{"formula": "La2ZrS5", "sg": "Pnma", "xc": "HSE06", "electronic contribution to the dielectric constant": 7.65, "n": 2.77, "birefringence Δn": 0.095, "below-bandgap Fresnel reflectance": 0.220, "αe [Å³ per formula unit]": 29.2}
{"formula": "MgCoGaO4", "sg": "#91", "case": "absolute temperature 300 K", "xc": "r2SCAN+U", "frequency below which phonons contribute 50% of κL [cm⁻¹]": 91, "frequency below which phonons contribute 90% of κL [cm⁻¹]": 177}
{"formula": "Ca3C3Se", "sg": "#1", "case": "absolute temperature 600 K", "xc": "r2SCAN", "50% thermal conductivity accumulation frequency at 100 nm grain size [cm⁻¹]": 71, "90% thermal conductivity accumulation frequency at 100 nm grain size [cm⁻¹]": 213}
{"formula": "Ba2ZnTeO6", "sg": "#225", "xc": "r2SCAN", "maximum polar-mode LO frequency ωLO [cm⁻¹]": 681}
{"formula": "In6WO12", "sg": "#148", "xc": "r2SCAN", "band center of the strongest IR absorption [cm⁻¹]": 300, "integrated IR intensity (strongest peak) [km/mol]": 4322, "total IR intensity [km/mol]": 18848, "maximum polar-mode LO frequency ωLO [cm⁻¹]": 698}
{"formula": "orthorhombic KSCN", "case": "conduction-band electrons", "xc": "r2SCAN with spin–orbit coupling", "peak relaxation-time-normalized power factor at 300 K [×10¹⁰ W/(m K² s)]": 13, "peak relaxation-time-normalized power factor at 600 K [×10¹⁰ W/(m K² s)]": 32, "peak relaxation-time-normalized power factor at 900 K [×10¹⁰ W/(m K² s)]": 43}
{"formula": "Sr4CaO5", "sg": "I4/m", "xc": "HSE06", "electronic contribution to the dielectric constant": 3.37, "n": 1.83, "birefringence Δn": 0.000, "below-bandgap Fresnel reflectance": 0.087, "αe [Å³ per formula unit]": 17.4}
{"formula": "In3O2F5", "sg": "#62", "case": "absolute temperature 300 K", "xc": "r2SCAN", "phonon thermal conductivity in the a direction inside one 100 nm grain [W/(m K)]": 3.3, "κL ∥ b (within one 100 nm grain) [W/(m K)]": 2.0, "κL along c in a single 100 nm grain [W/(m K)]": 2.5}
{"formula": "monoclinic Cd(OH)2", "xc": "r2SCAN", "electronic contribution to the dielectric constant": 3.22, "ionic dielectric constant": 4.26, "n": 1.80, "birefringence Δn": 0.024, "below-bandgap Fresnel reflectance": 0.081, "αe [Å³ per formula unit]": 5.07, "experiment": "Cd(OH)2 (P-3m1): refractive index 1.7 (at 589 nm, along c)"}
{"formula": "DyIrSi", "sg": "Pnma", "xc": "r2SCAN", "one-dimensional r.m.s. amplitude of vibration of dysprosium atoms at 0 K [angstrom]": 0.032, "one-dimensional r.m.s. amplitude of vibration of iridium atoms at 0 K [angstrom]": 0.030, "one-dimensional r.m.s. amplitude of vibration of silicon atoms at 0 K [angstrom]": 0.047}
{"formula": "GeSiS3", "sg": "#14", "case": "absolute temperature 600 K", "xc": "r2SCAN+rVV10", "κL [W/(m K)]": 0.98, "κL (isotopically pure) [W/(m K)]": 0.98, "κph with boundary scattering for 100 nm grains [W/(m K)]": 0.83, "phonon thermal diffusivity [mm²/s]": 0.57, "CV [MJ/(m³ K)]": 1.71, "heat-capacity-weighted mean anharmonic linewidth relative to frequency (%)": 4.7}
{"formula": "MgZnCo4S8", "sg": "#216", "xc": "r2SCAN", "effective longitudinal optical phonon frequency [meV]": 32}